a slab model of the orthorhombic Pca21 ZrO2 (010) surface (free-standing, 6 cation layers) (substitutions of 2 N for 3 O on both sides, 1 per 27 Å² cell on each, polar c-axis) was studied in r²SCAN+rVV10 (remark: not checked against measurements), where its effective coordination number (ECoN) of cation layer 1, counted from the surface (average of the two surfaces) equals 4.7, its effective coordination number (ECoN) of cation layer 2, counted from the surface (average of the two surfaces) equals 6.5 and its effective coordination number (ECoN) of cation layer 3, counted from the surface (average of the two surfaces) equals 6.8.
Within r²SCAN+rVV10, a slab model of the orthorhombic Pca21 HfO2 (001) surface (free-standing, 6 cation layers) (polar axis along c, 4 H2O adsorbed on each surface and 1 H⁺ transferred from the positive to the negative surface per 26 Å² cell) (remark: not checked against measurements) is found to have an eff. coordination no., cation layer 1 from the positive-polarization side of 6.7, an eff. coordination no., cation layer 2 from the positive-polarization side of 6.8, an eff. coordination no., cation layer 3 from the positive-polarization side of 6.8, an eff. coordination no., cation layer 4 from the positive-polarization side of 6.8, an eff. coordination no., cation layer 5 from the positive-polarization side of 6.8 and an eff. coordination no., cation layer 6 from the positive-polarization side of 6.8.
a substrate-free Hf0.5Zr0.5O2 film 3 cation layers thick, cut parallel to the (111) plane of the monoclinic P21/c crystal (hafnium planes alternating with zirconium planes, each surface having 4 oxygen atom(s) per 49 Å² cell replaced with 2 fluorine atoms apiece) was studied in r²SCAN+rVV10 (remark: not checked against measurements), where its effective coordination number (ECoN) of cation layer 1, counted from the surface (average of the two surfaces) equals 6.25 and its effective coordination number (ECoN) of cation layer 2, counted from the surface (average of the two surfaces) equals 6.7.